First-principles data

Formula, Symmetry, Case, Functional, Result
SrCa2Zn intermetallic, #99, -, PBEsol, lowest optical phonon at the zone centre (negative if imaginary) 80.29 cm⁻¹; resistivity from phonons at 300 K (along c) 24.50 μΩ cm; electrons' mean free path at 300 K 7.764 nm
AlB2N3, #36, -, PBEsol, lowest optical phonon at the zone centre (negative if imaginary) 208.9 cm⁻¹; mean lattice thermal conductivity at 300 K 118.5 W/(m K); mean lattice thermal conductivity at 300 K with a single isotope of each element 124.2 W/(m K)
HgCd4SeTe4, R3m, -, r2SCAN, lowest optical phonon at the zone centre (negative if imaginary) 17.84 cm⁻¹
ε-MoO3, -, (001)-plane biaxial strain: +4.5%, rVV10, lowest optical phonon at the zone centre (negative if imaginary) 97.18 cm⁻¹
MgSc2Pd3, P4/mmm, "+3.6% uniaxial strain along [110], other dimensions held", HSE06, lowest optical phonon at the zone centre (negative if imaginary) 70.89 cm⁻¹
ScMoN3, Ama2, -, r2SCAN, lowest optical phonon at the zone centre (negative if imaginary) 104.2 cm⁻¹
InAl4P3As2, I-4m2, -, r2SCAN, lowest optical phonon at the zone centre (negative if imaginary) 59.41 cm⁻¹
alpha-SSn, #62, (001)-plane biaxial strain: -3%, MACE-MPA-0 (machine-learned potential), lowest optical phonon at the zone centre (negative if imaginary) 33.20 cm⁻¹
zinc tin telluride (Zn3SnTe4), #121, -, LDA, lowest optical phonon at the zone centre (negative if imaginary) 24.43 cm⁻¹
MgLaAg2, R-3m, -, PBEsol, lowest optical phonon at the zone centre (negative if imaginary) 86.77 cm⁻¹; resistivity from phonons at 300 K (in the basal plane) 21.40 μΩ cm; resistivity from phonons at 300 K (along c) 48.62 μΩ cm; electron-phonon coupling constant λ 0.516; electrons' mean free path at 300 K 4.766 nm
magnesium cadmium zinc selenide (Mg2CdZnSe4), #115, -, PBEsol, lowest optical phonon at the zone centre (negative if imaginary) 40.12 cm⁻¹; mean electronic relative permittivity 5.973; long-wavelength refractive index (mean over directions) 2.444; birefringence (extraordinary less ordinary index) -0.027
As3B7P2Sb2, #160, (11-20)-plane biaxial strain: +2.4%, PET-MAD-S 1.6 (machine-learned potential), lowest optical phonon at the zone centre (negative if imaginary) 62.97 cm⁻¹